the reaction CH2C(O)CHCC(C)CC* + O* → CHC(O)CHCC(C)CC* + OH* on Ru(10-11) by rev-vdW-DF2 => length of the breaking C-H bond in the transition state 1.40 Å, TS H···O distance (bond formation) 1.30 Å, magnitude of the TS imaginary frequency with the slab atoms held fixed 1622 1/cm, net adsorbate charge at the transition state from Bader analysis -2.75 e, ΔZPE‡ (forward) -0.14 eV
loss of one H atom from adsorbed CH₃CH₂CH to the Rh(111) surface, leaving CH₃CH₂C* and H* by rev-vdW-DF2 => length of the breaking C-H bond in the transition state 1.41 Å, magnitude of the TS imaginary frequency with the slab atoms held fixed 341 1/cm, net adsorbate charge at the transition state from Bader analysis -0.16 e, ΔZPE‡ (forward) -0.06 eV